Calculated properties

| Formula | Space group | Theory | Debye temperature from elastic constants [K] |
|---|---|---|---|
| WS2O | P4/mmm | r²SCAN | 431.1 |
| Au6Ag5In | Immm | GGA-PBEsol | 176.4 |
| Ba2SrCaO4 | P4/mmm | SevenNet-0 (machine-learned potential) | 338.8 |
| Sc4TiMnNi6 | P-3m1, no. 164 | MACE-MPA-0 (machine-learned potential) | 383.6 |
| Pd3In | Fmmm, no. 69 | GGA-PBEsol | 291.3 |
| Mg2NiAg | P4/mmm | GGA-PBEsol | 323.6 |
| Zr3CN | Imm2, no. 44 | PET-OMat-S (machine-learned potential) | 537.1 |
| In3Al2P3Sb2 | Cm | PET-MAD-S 1.6 (machine-learned potential) | 285.9 |
| ZnCuO2 | P4/mmm, no. 123 | SevenNet-l3i5 (machine-learned potential) | 437.7 |
| KNa2Ga3Te6 | C2/m, no. 12 | PET-MAD-S 1.6 (machine-learned potential) | 132.0 |
| Cs4KH5 | R-3m | GGA-PBEsol | 163.8 |
| Ba2SiSe3S2 | Cm | MACE-MPA-0 (machine-learned potential) | 157.2 |
| WFe2Al | P4/mmm, no. 123 | GGA-PBEsol | 469.4 |
| Sc3Ag2Ga4 | C2/m, no. 12 | GGA-PBEsol | 365.1 |
| Sr2GaSiN | P21/m, no. 11 | PET-OMat-S (machine-learned potential) | 327.6 |
| TaNb2Mo2Si10 | Fmmm, no. 69 | GGA-PBEsol | 664.6 |